First-principles data

[vdW-DF-C09] B2 CsH (110), 13.1-Å-thick slab: ionization energy = 2.6 eV
[HISS] MgY2Cu2 (P4/mbm), neutral Mg-on-Y antisite, 30-atom cell: density of states within about 0.4 eV of the Fermi level = 0.674 states/eV per atom
[HSE06 hybrid DFT] NaCl-type CdSe, Lu_Cd center, 1/16 substitution: theoretical widest gap near the Fermi level = 0.347 eV, theoretical gap between filled and empty levels = 0.000 eV; vs experiment: undoped CdSe (α, P63mc): band gap = 1.74 eV (298 K)
[MS1] Pd3Ni (100) (I4/mmm), 5.7-Å-thick slab: density of states within about 0.2 eV of the Fermi level = 0.980 states/eV per atom, spin polarisation near the Fermi level = -33.69 %, largest spin moment on one atom = 1.369 μB
[r2SCAN meta-GGA] Fe3CoRh4As8 (Cm): density = 8.923 g/cm³, mean distance to the nearest neighbour = 2.378 Å, lattice constant a = 10.80 Å, lattice constant b = 7.093 Å, lattice constant c = 8.077 Å, β of the conventional cell = 131.9 °
[DFT (PBEsol)] Ga5Al3N5P3 (P3m1), Ge_Ga center (site 4 of 5), 1/15 substitution: density of states within about 0.4 eV of the Fermi level = 0.120 states/eV per atom
[r2SCAN meta-GGA] ZrCoBC (P4/nmm), (100) surface, 8.4 Å film: mean distance to the nearest neighbour = 1.823 Å, distance between the film's outermost nuclei = 6.845 Å, shortest distance between two atoms = 1.491 Å
[HSE06 hybrid DFT] Ra2CdBi2 (C2/c), Zn_Cd center, 1/6 substitution: theoretical widest gap near the Fermi level = 0.551 eV, theoretical gap between filled and empty levels = 0.551 eV
[r2SCAN meta-GGA] In2Ga6P7As (R3m), Si substituting for Ga (site 5 of 6), 1 in 18: lattice constant a = 3.962 Å, lattice constant c = 77.35 Å, mean distance from the doped site to its 4 nearest neighbours = 2.304 Å, change in volume per atom = -0.042 %
[DFT (PBEsol)] Fr2Zn2Te3 (C2/m): elastic Debye temperature = 120.4 K
[r2SCAN meta-GGA] SrEuCa12 (R-3): density of states within about 0.4 eV of the Fermi level = 1.322 states/eV per atom, spin polarisation near the Fermi level = 17.08 %, largest spin moment on one atom = 7.425 μB, energy of mixing from EuCa6 and SrCa6 in the R-3 structure = -0.964 meV/atom
[r2SCAN meta-GGA] Cd2SnSe4 (I-42m): lattice constant a = 6.105 Å, lattice constant c = 11.27 Å